{"compound": "SiCl2OC(CH3)(CHC(CH3)(O)) on CoSi(100), mixed Co/Si termination", "method": "rev-vdW-DF2", "nearest-neighbour C_ads–Co_surf distance [Å]": 2.10, "nearest-neighbour O_ads–Si_surf distance [Å]": 1.71, "nearest-neighbour Si_ads–Co_surf distance [Å]": 2.21, "maximum C-C bond length within the adsorbate [Å]": 1.51, "length of the longest C-O bond within the adsorbed species [Å]": 1.41, "internal O-Si bond length of the adsorbate [Å]": 1.76}